Compound	Symmetry	System	Functional	Result	experiment
Ti2TaMoCu2	P4mm	1 + 1 superlattice	EAM (force field)	Hill-averaged shear modulus GH 51.79 GPa; Hill Young's modulus EH 136.5 GPa; frequency of the highest optical mode at Γ in the computed cell 248.5 1/cm; VRH Poisson's ratio 0.318; longitudinal wave velocity of the polycrystalline aggregate 4.678 km s⁻¹; transverse elastic wave velocity in the polycrystal 2.419 km s⁻¹	-
CuHg2GaSe2S2	Fmm2	superlattice period 1 + 1	SevenNet-0 (machine-learned potential)	Hill-averaged shear modulus GH 14.42 GPa; Hill Young's modulus EH 39.58 GPa; frequency of the highest optical mode at Γ in the computed cell 278.3 1/cm; VRH Poisson's ratio 0.372; longitudinal wave velocity of the polycrystalline aggregate 3.326 km s⁻¹; transverse elastic wave velocity in the polycrystal 1.501 km s⁻¹	-
LiBaCaCuO4	Pmmm	superlattice period 1 + 1	SevenNet-l3i5 (machine-learned potential)	Hill-averaged shear modulus GH 35.40 GPa; Hill Young's modulus EH 92.76 GPa; frequency of the highest optical mode at Γ in the computed cell 555.8 1/cm; VRH Poisson's ratio 0.310; longitudinal wave velocity of the polycrystalline aggregate 5.237 km s⁻¹; transverse elastic wave velocity in the polycrystal 2.747 km s⁻¹	-
B4 magnesium oxide	-	-	rigid-ion Morse (force field)	Hill-averaged shear modulus GH 28.03 GPa; Hill Young's modulus EH 77.79 GPa; C11 171.6 GPa; C12 116.5 GPa; C13 103.4 GPa; C33 109.0 GPa	MgO (Fm-3m): Young's modulus = 310 GPa (ceramic, 298 K); MgO (periclase, Fm-3m): shear modulus = 129.4 GPa (298 K, Voigt-Reuss-Hill average)
Nb6CoRh	Pm-3	superlattice period 1 + 1	SevenNet-0 (machine-learned potential)	Hill-averaged shear modulus GH 47.33 GPa; Hill Young's modulus EH 131.7 GPa; frequency of the highest optical mode at Γ in the computed cell 214.0 1/cm; VRH Poisson's ratio 0.391; longitudinal wave velocity of the polycrystalline aggregate 5.477 km s⁻¹; transverse elastic wave velocity in the polycrystal 2.319 km s⁻¹	-
USTe	P4/nmm	-	SevenNet-l3i5 (machine-learned potential)	Hill-averaged shear modulus GH 21.46 GPa; Hill Young's modulus EH 58.58 GPa; C11 89.90 GPa; C12 67.97 GPa; C13 57.30 GPa; C33 105.8 GPa	-
BaSrCaMg	Pmm2	superlattice period 3 + 3	MACE-MPA-0 (machine-learned potential)	Hill-averaged shear modulus GH 8.83 GPa; Hill Young's modulus EH 22.36 GPa; VRH Poisson's ratio 0.266; longitudinal wave velocity of the polycrystalline aggregate 3.207 km s⁻¹; transverse elastic wave velocity in the polycrystal 1.810 km s⁻¹; θD from elastic constants 169.1 K	-
YCoBi2	P4/nmm	-	MACE-MPA-0 (machine-learned potential)	Hill-averaged shear modulus GH 27.34 GPa; Hill Young's modulus EH 72.02 GPa; C11 109.9 GPa; C12 52.79 GPa; C13 34.98 GPa; C33 126.3 GPa	-